Simulation summary

(101)-oriented α-cristobalite SiO₂ with surface concentrations of 2.4 × 10¹⁴ OSi(CH3)3/cm² and 2.4 × 10¹⁴ OH/cm², W atom (in a molecule with no bond to the surface; bonded to 4 N) of intact adsorbed W(NtBu)2(NMe2)2, coverage 0.61 per nm² | HSE06 ΔSCF on r2SCAN+rVV10 geometries (remark: not checked against measurements; one of several forms of this termination; less sure for a transition metal in a compound) | core-level W 4f7/2 binding-energy shift (relative to W bonded to 4 N in gaseous W(NtBu)2(NMe2)2) -0.65 eV
alpha-aluminium oxide, Ca at the Al position, charge +2, spin 3/2, about C3 symmetry, nucleus: O with 3 Al at 1.87 to 1.95 Å, 1 O at 2.14 Å and 1 Ca at 2.16 Å, 2.14 Å from the atom with the most spin, mean of 3 alike | PBEsol on HSE06 geometries (remark: the ground state is unsure) | isotropic ¹⁷O hyperfine constant A_iso -13.4 MHz | ¹⁷O dipolar hyperfine coupling T (A∥ = a_iso + 2T) -19.9 MHz | nuclear quadrupole coupling constant of ¹⁷O -5.07 MHz | local spin population from Voronoi analysis 0.371 electrons
monoclinic HfO2 (P21/c), Tc on Hf's site, charge 0, spin 3/2, about C1 symmetry, nucleus: Tc with 6 O at 1.93 to 2.16 Å, part of the defect and with the most spin | PBEsol on HSE06 geometries (remark: transition-metal guests' couplings missed their lab check; the orbital term is left out, and may be large) | isotropic hyperfine coupling constant a_iso of ⁹⁹Tc -227 MHz | ⁹⁹Tc dipolar hyperfine constant b (A∥ = a + 2b) 9.13 MHz
reaction HCHO* → HCO* + H* on Ru(0001) precovered with 1.3 DMPD per nm², 1.59 nm² cell, dmpd: 2,4-dimethylpentadienyl | harmonic transition-state theory on optB88-vdW//rev-vdW-DF2 (remark: the same calculation in rev-vdW-DF2 missed its lab check on clean surfaces' barriers; an adsorbed state may be short-lived) | log10 of the backward rate constant in site⁻¹ s⁻¹ at 300 °C and unit coverages 6.7
hafnium adatom on iridium (100) | transition-state theory on r2SCAN+rVV10 (remark: this method missed its lab check on barriers; the prefactor is assumed, and may be tenfold off) | site-exchange rate per path with a top-layer atom, 25 °C 8.5e-17 s⁻¹ | site-exchange rate per path with a top-layer atom, 100 °C 4.3e-11 s⁻¹ | site-exchange rate per path with a top-layer atom, 250 °C 0.00014 s⁻¹ | site-exchange rate per path with a top-layer atom, 400 °C 0.55 s⁻¹
monoclinic ZrO2 (P21/c), Cl on O's site next to Ga on Zr's site, charge +1, spin 1/2, on the O site with 3 Zr at a mean 2.09 Å, about C1 symmetry, nucleus: Cl with 1 Ga at 2.34 Å and 2 Zr at 2.50 to 2.62 Å, part of the defect, 2.87 Å from the atom with the most spin | r2SCAN on HSE06 geometries (remark: this charge is never the stable one) | CQ(³⁵Cl) -16.6 MHz | local spin population from Voronoi analysis 0.018 electrons
rhombohedral lanthanum aluminum oxide (R3̄c), vacant La site, net spin 5 μB at charge +2 and 4 μB at charge +1 | HSE06 hybrid DFT | (+2/+1) charge transition level above the VBM 0.21 eV | (+2/+1) charge transition level below the CBM 5.26 eV
amorphous Ga-Zn oxide (Ga:Zn = 1:1), O atom (neighbours Ga at 1.81 Å (which has 4 O), Ga at 1.83 Å (4 O), Zn at 2.04 Å (4 O); 2.28 Å from the defect) at an O vacancy (charge +2; the missing O was bonded to 1 Ga and 3 Zn; nearest metals Zn at 2.0 Å, Zn at 2.3 Å, Zn at 2.5 Å, Ga at 3.2 Å and Ga at 3.2 Å) | r2SCAN with half a core hole (remark: such values missed their lab check; a learned potential made the glass; includes a lasting rearrangement of the glass) | O K-edge XANES onset shift (same atom, with defect minus without) 0.25 eV | O K-edge XANES centroid shift (same atom, with defect minus without) 0.62 eV